Simulation summary

PBEsol predicts that AlGeO3 (space group P-31m) has a lowest zone-centre optic mode frequency (negative when imaginary) of 191.8 cm-1, a relative permittivity ε_r (electronic contribution, averaged over directions) of 3.588, an average lattice thermal conductivity at 300 K of 39.16 W m-1 K-1, an in-plane (⊥ c) lattice thermal conductivity at 300 K of 44.53 W m-1 K-1, a lattice thermal conductivity parallel to c (300 K) of 28.41 W m-1 K-1 and a direction-averaged lattice contribution to the thermal conductivity at 300 K with every element isotopically pure of 40.54 W m-1 K-1.
r2SCAN gives Rb6OPo2 (space group P-3m1) an average volume per atom of 39.2 Å3/atom.
HISS gives Ba2FeO3 (space group Immm) (remark: doubtful: it relaxed to a cell whose proportions differ from the given one's by over 8%) an average volume per atom of 17.4 Å3/atom.
HSE06 gives PtAgCuAl3 (space group Pmm2) a computed energy band gap of 0.00 eV.
PBEsol+U gives LaGd2Pb9 (space group P-3m1) a net magnetization of 1.21 μB/atom.
LDA gives GeO2 (space group Pa-3) a lowest zone-centre optic mode frequency (negative when imaginary) of 184.7 cm-1.
HISS+SOC gives BeIn2SnAs2P2 (space group C2) (under 2 GPa pressure) a computed energy band gap of 1.73 eV.
HSEsol gives CaYC4 (space group Cmmm) an average volume per atom of 14.1 Å3/atom.
r2SCAN predicts that MgCd2SSe2 (space group P3m1) has an average volume per atom of 21.3 Å3/atom.
PET-OMAD-S (machine-learned potential) predicts that ordered Sc4ZrZn0.5Hg0.5 (space group I4/mmm) ([110] axis strained uniaxially by -1%) has an average volume per atom of 22.0 Å3/atom.
PET-OMat-S (machine-learned potential) predicts that Cu4ZnGe2 (space group P4/mmm) (remark: without LO-TO splitting) has a highest Γ-point phonon frequency of 238 cm-1.
HSE06 predicts that ordered In0.25Ga0.5Al0.25As (space group Amm2) has a computed energy band gap of 1.14 eV.
PBEsol predicts that Zr2AuZn (space group P4mm) has a heat of formation of -0.37 eV per atom.
r2SCAN predicts that BaP2 (space group I41/amd) (remark: doubtful) has a DOS near E_F (about ±0.2 eV) of 0.285 states/eV per atom.
PET-MAD-S 1.6 (machine-learned potential) predicts that W3VGeSi7 (space group P4mm) has a B_0 of 193 GPa.
rVV10 predicts that Hf5InN4 (space group Pm) has a B_0 of 159 GPa.